Task: estimate the DFT-PBEsol result for the (11-20) As2B4PSb surface in R3m (8.5 Å thick) (remark: doubtful: the cell isn't fully relaxed).
Answer: γ_surf 1.46 J m⁻²

Task: estimate the TPSS result for the (100) BiKO2 surface in C2/c (15.9 Å thick) (remark: doubtful: it includes the strain energy of another functional's geometry).
Answer: γ_surf 0.41 J m⁻²

Task: estimate the SevenNet-l3i5 (machine-learned potential) result for the (11-20) surface of Pd7Ag2 in P-31m (9.6 Å film).
Answer: γ_surf 1.29 J m⁻²

Q: What does DFT (LDA) give for the (100) CdPb4S3Se2 surface in I4mm (8.4 Å thick) (remark: doubtful: it includes the strain energy of another functional's geometry)?
A: The γ_surf is 0.40 J m⁻².

Task: estimate the DFT-PBEsol result for the (100) Al5Pd2Zr surface in I4/mmm (4.1 Å thick).
Answer: γ_surf 1.76 J m⁻²

Task: estimate the DFT-r2SCAN result for the (100) Ge3LaPt surface in P2/m (12.7 Å thick).
Answer: γ_surf 1.06 J m⁻²

Task: estimate the DFT-PBEsol result for the (110) CuHfMgZn surface in F-43m (6.7 Å thick).
Answer: γ_surf 1.65 J m⁻²

Task: estimate the MACE-MPA-0 (machine-learned potential) result for the (10-10) C3HfZr2 surface in P-3m1 (8.5 Å thick).
Answer: γ_surf 3.43 J m⁻²

Task: estimate the vdW-DF3-opt1 result for the (010) CoPS surface in P21/c (13.4 Å thick) (remark: doubtful: it includes the strain energy of another functional's geometry).
Answer: γ_surf 1.78 J m⁻²

Task: estimate the PET-MAD-S 1.6 (machine-learned potential) result for the (111) alpha-Po surface (11.4 Å thick).
Answer: γ_surf 0.38 J m⁻²

Q: What does EAM (force field) give for the (110) FeNi5 surface in P4/mmm (3.5 Å thick)?
A: The γ_surf is 1.85 J m⁻².

Task: estimate the DFT-PBEsol result for the (001) As2Cd surface in P21/c (8.2 Å thick).
Answer: γ_surf 0.43 J m⁻²